Simulation summary

r2SCAN+rVV10 gives a free-standing brookite TiO2(100) slab with 6 cation layers (indexed on a 9.2 × 5.4 × 5.1 Å cell, with 4 H2O taken up on each face per 28 Å² cell) (remark: not checked against measurements) an effective coordination number in cation layer 1 (counted from the surface, mean of both faces) of 5.5, an effective coordination number in cation layer 2 (counted from the surface, mean of both faces) of 5.9 and an effective coordination number in cation layer 3 (counted from the surface, mean of both faces) of 5.8.